Computed values

TASK run on rock salt YS [Fm-3m] (remark: not checked against measurements) finished: areal ballistic conductance for transport normal to the (001) plane = 0.706 ×10¹⁵ S/m², areal ballistic conductance for transport normal to the (110) plane = 0.758 ×10¹⁵ S/m², areal ballistic conductance for transport normal to the (111) plane = 0.778 ×10¹⁵ S/m², ballistic conductance per area, mean over all planes = 0.748 ×10¹⁵ S/m²
rev-vdW-DF2 with HSE06 band edges run on YAG (Al5Y3O12), Ge_Al, on the 24d site with 4 O neighbours at a mean 1.77 Å, with the pure elements as reservoirs (remark: not checked against measurements) finished: defect formation enthalpy with the Fermi energy at midgap = 3.67 eV, favored charge state for the Fermi level at the gap center = 1 e
PBEsol + dilute-defect thermodynamics run on NiAl [Pm-3m], Al on Ni's site (remark: not checked against measurements) finished: effective E_f of the defect in stoichiometric material at low T = 2.06 eV
DFT-LDA run on tetragonal (P42/nmc) HfO2 with Ce on 12.5% of the cation sites, with the dopants filling adjacent cation planes in turn, normal to the polar phase's b axis, stress-free, Hf28Ce4O64 cell finished: pseudocubic lattice parameter, shortest axis = 5.052 angstrom, median of the three pseudocubic lattice parameters = 5.058 angstrom, max(apc, bpc, cpc) = 5.130 angstrom
r2SCAN-D4//ωB97X-D3(BJ) run on the gas-phase dissociative ionization e⁻ + GaMe2(OSiMe3) → GaMe2⁺ + OSiMe3 + 2 e⁻ (remark: not checked against measurements) finished: thermodynamic energy threshold E_thr at 0 K = 10.65 eV
a collision-limit estimate on PBE0-D3(BJ) run on gas-phase reaction Sn(vinyl)4 → Sn(vinyl)3 + vinyl (remark: not checked against measurements) finished: upper bound on log10(k∞/s⁻¹) at 200 °C = -14.7, upper bound on log10(k∞/s⁻¹) at 300 °C = -8.8, upper bound on log10(k∞/s⁻¹) at 400 °C = -4.7
r2SCAN+rVV10 run on wurtzite-structure GaN containing 8.33 at.% zinc and 8.33 at.% hafnium relative to total cations, (0001) film at -2% biaxial strain, one quasi-random Ga40Zn4Hf4N48 cell, single domain (remark: this method missed its lab check) finished: d33,f (clamped film, out-of-plane) = 2.11 pm/V
ωB97X-D3(BJ) run on gas-phase reaction CH3CH2OH + SiF(OSiH3)3 → HF + Si(OSiH3)3(OCH2CH3), second reactant: a molecular model of a fluoride; surface modeled: silica finished: first reactant's reacting H–O bond length = 0.96 angstrom, Mayer bond order in reactant 1 of the H–O bond involved in the reaction = 0.98, reacting Si-F bond distance in reactant 2 = 1.58 angstrom, Mayer bond order of the second reactant's reacting silicon–fluorine bond = 1.22, Si Hirshfeld charge (reaction site, second reactant) = 0.63 e
rev-vdW-DF2 run on CHCHO* → C2H2* + O* on Mo(110) (remark: not checked against measurements) finished: energy of reaction with all species adsorbed separately = -2.37 eV
r2SCAN+rVV10//rev-vdW-DF2 run on Mo(NH2)(PF3)5 bound to the (001) face of β-Mo2N terminated by both molybdenum and nitrogen (remark: the same calculation in rev-vdW-DF2 missed its lab check) finished: formation energy w.r.t. Mo(s) + HF(g) + PH3(g) + NH3(g) + H2(g) = -12.79 eV
r2SCAN meta-GGA run on AlN [P63mc], ordered alloy with Cd on 1 of 8 Al sites, wurtzite structure, neutral Al7CdN8 cell of symmetry P3m1, in tension along [0001], other stresses relaxed finished: ε_trans (⊥ load, ⊥ [2-1-10]) at ε_axial = +13.8% = -1.9 %
rev-vdW-DF2//r2SCAN+rVV10 run on amorphous-phase HfF4, reaction Hf* + 4 F* + 2 Si(CH3)3(OCH3)(g) → Hf vacancy + HfF2(OCH3)2(g) + 2 SiF(CH3)3(g) at a top Hf atom (originally bonded to 6 F), 1.39 nm² cell (remark: r2SCAN+rVV10 missed its lab check on which materials etch; one site of one small amorphous model) finished: overall reaction energy per atom removed = 1.97 eV
r2SCAN meta-GGA run on InGaZnO4 (amorphous), In atom (with a share of the trapped electrons; neighbours O at 2.13, 2.16 and 2.18 Å; nearest metal In at 2.80 Å; 3.43 Å from the defect) at interstitial H (charge -1; as a hydroxyl; nearest metals Zn at 2.2 Å, Ga at 2.4 Å, Ga at 2.6 Å, In at 2.7 Å and Ga at 3.1 Å) (remark: not checked against measurements; a learned potential made the glass; the structure isn't a minimum in HSE06; metals trap two of the electrons, and in HSE06 such forms are almost never as stable as charge +1; includes a lasting rearrangement of the glass; without the cell's charged background, about 0.2 eV higher per unit of positive charge; with the core hole its sign may differ) finished: initial-state contribution to the In 1s binding energy shift from the average over In atoms in the defect-free film = 0.60 eV, initial-state contribution to the In 1s binding energy shift, referenced to the same atom with no defect present = 0.34 eV
HSE06 on r2SCAN geometries run on GaAs [F-43m], intrinsic stacking fault on (111), under 3% compressive strain along the plane's normal, counting the work against that constant stress, repeated every 44 Å (remark: not checked against measurements) finished: calculated reference band gap, defect-free bulk = 1.356 eV
HSE06 hybrid DFT run on Sn2Ir [Fm-3m], r2SCAN structure finished: ρ₀λ product (constant mean free path approximation) = 12.2 ×10⁻¹⁶ Ω m²
LAK on r2SCAN geometries run on non-crystalline In-Zn oxide of metal composition In:Zn = 1:2, Zn atom (neighbours O at 1.98, 1.99, 2.03, 2.07 and 2.20 Å; nearest metal Zn at 2.78 Å; 4.38 Å from the defect) at interstitial H (charge 0; as H on metal; nearest metals Zn at 1.7 Å, Zn at 1.8 Å, Zn at 2.5 Å, Zn at 3.1 Å and In at 3.3 Å) (remark: a learned potential made the glass; the structure isn't a minimum in HSE06; the isotropic part lacks core polarization; this form is never the stable one in HSE06) finished: a_iso(⁶⁷Zn) = -11.2 MHz, smallest-magnitude principal value of the ⁶⁷Zn hyperfine tensor = -6.5 MHz, intermediate-magnitude principal value of the ⁶⁷Zn hyperfine tensor = -10.8 MHz, largest-magnitude ⁶⁷Zn A-tensor principal component = -16.4 MHz